Computed values

Crystal & Symmetry & System & Functional & Remark & Defect formation energy [eV] \\
\hline
Mn$_2$RaO$_3$ & No. 12 & neutral F at an interstitial site (F$_{i}$), 36-atom supercell, elemental reference states & DFT-PBEsol & - & -2.83 \\
GaInScN$_3$ & No. 12 & neutral H at an interstitial site (H$_{i}$), 24-atom supercell, elemental reference states & LAK & doubtful: it includes the strain energy of another functional's geometry & 2.40 \\
Cu$_{11}$NiLa & No. 2 & neutral Cu monovacancy (VCu) (next to 8 Cu and 2 Ni), 26-atom supercell, elemental reference states & DFT (LDA) & doubtful: it includes the strain energy of another functional's geometry & 1.47 \\
Al$_4$GaBa$_2$Si$_3$ & No. 115 & neutral Ba monovacancy (VBa), 30-atom supercell, elemental reference states & DFT-PBEsol & - & 2.53 \\
Tl$_2$FrF$_7$ & No. 65 & neutral F monovacancy (VF) (5-fold site), 30-atom supercell, elemental reference states & PET-MAD-S 1.6 (machine-learned potential) & - & 3.06 \\
Na$_2$K & No. 194 & neutral Na self-interstitial (Na$_{i}$), potassium-rich, 36 atoms/cell & DFT-HSE06 & doubtful: it includes the strain energy of another functional's geometry & 0.60 \\
Mo$_3$WS$_6$Se$_2$ & No. 44 & neutral H at an interstitial site (H$_{i}$), 24-atom supercell, elemental reference states & HSE06+D3(BJ) & doubtful: it includes the strain energy of another functional's geometry & 1.48 \\
Al$_3$Ir$_2$La & No. 63 & neutral Ir antisite on the Al site (IrAl) (5-fold site), 24-atom supercell, elemental reference states & PET-OMat-S (machine-learned potential) & - & 1.03 \\
InSc$_5$YN$_7$ & No. 8 & neutral Sc monovacancy (VSc) (site 4 of 5), 28-atom supercell, elemental reference states & DFT-r2SCAN & - & 10.02 \\
orthorhombic BaCaSn$_2$O$_6$ (barium calcium tin oxide) & Pmn2$_1$, no. 31 & $\mathrm{Vac_{O}}^{0}$ center (site 1 of 4), 40-atom cell, chemical potentials of the pure elements & DFT-PBEsol & - & 3.97 \\
CdPbS$_2$ & No. 1 & neutral S monovacancy (VS) (site 6 of 6), 24-atom supercell, elemental reference states & PET-OMat-S (machine-learned potential) & - & 1.79 \\
LiAg3I4 & I-42m & neutral Ag vacancy (site 1 of 2), 32-atom cell, from the pure elements & PET-MAD-S 1.6 (machine-learned potential) & - & 0.40 \\
FeIr2 & C2/c & neutral C interstitial, 48-atom cell, Fe-rich & PET-OMat-S (machine-learned potential) & - & 1.55 \\
ScSi$_2$TaO$_8$ & No. 82 & neutral Si monovacancy (VSi) (site 1 of 2), 48-atom supercell, elemental reference states & MACE-MPA-0 (machine-learned potential) & - & 13.13 \\
Al$_4$Co$_2$Sc$_3$ & No. 174 & neutral Co antisite on the Al site (CoAl) (11-fold site), 27-atom supercell, elemental reference states & DFT-PBEsol & - & 0.86 \\
Zn$_3$CdS$_2$Te$_2$ & No. 6 & neutral Te antisite on the Zn site (TeZn) (site 3 of 3), 32-atom supercell, elemental reference states & DFT (LDA) & doubtful: it includes the strain energy of another functional's geometry & 2.58 \\